Computed values

When Sc2Sb in I4/mmm is calculated with r²SCAN (remark: metallic, and in good metals electrons carry most of the heat), the Pugh ratio (K/G) is 1.92, the compressional wave velocity is 4.92 km/s, the transverse sound velocity is 2.73 km/s, the average elastic wave velocity vm is 3.04 km/s, the ΘD is 316 K and the lower limit of lattice thermal conductivity is 0.71 W/m-K.
We ran r²SCAN on BaSrSi in P4/nmm and found that its Pugh ratio (K/G) is 2.02, its compressional wave velocity is 3.43 km/s, its transverse sound velocity is 1.87 km/s, its average elastic wave velocity vm is 2.09 km/s, its ΘD is 186 K and its lower limit of lattice thermal conductivity is 0.36 W/m-K.
When Nb2CuAl3 in R-3m is calculated with r²SCAN (remark: metallic, and in good metals electrons carry most of the heat), the Pugh ratio (K/G) is 1.29, the compressional wave velocity is 7.39 km/s, the transverse sound velocity is 4.56 km/s, the average elastic wave velocity vm is 5.03 km/s, the ΘD is 607 K and the lower limit of lattice thermal conductivity is 1.5 W/m-K.
When NdNi4Cd in F-43m is calculated with r²SCAN (remark: metallic, and in good metals electrons carry most of the heat), the Pugh ratio (K/G) is 2.37, the compressional wave velocity is 4.80 km/s, the transverse sound velocity is 2.49 km/s, the average elastic wave velocity vm is 2.79 km/s, the ΘD is 339 K and the lower limit of lattice thermal conductivity is 0.91 W/m-K.